* α-cristobalite SiO2(101) with 4.9 single silanols per nm², C atom (bonded to 3 H and C; 1.4 Å above the adsorbate-free surface's top heavy atom; one of 2 alike) of intact adsorbed InEt3, coverage 0.61 per nm²: HSE06 ΔSCF on r2SCAN+rVV10 geometries (remark: its lab check passed, but had no case like this) binding energy E_b of the carbon 1s level with respect to the vacuum level of the surface without adsorbates (calibrated to one measured line) 289.37 eV